DFT results

| Crystal | Symmetry | Method | Elastic tensor component C44 [GPa] | Elastic tensor component C55 [GPa] | Elastic tensor component C66 [GPa] | Elastic tensor component C15 [GPa] | Elastic tensor component C25 [GPa] | Elastic tensor component C35 [GPa] |
|---|---|---|---|---|---|---|---|---|
| dipotassium molybdate | C2/m, monoclinic | r2SCAN meta-GGA | 4.6 | 8.7 | 6.6 | 1.3 | 2.9 | 2.9 |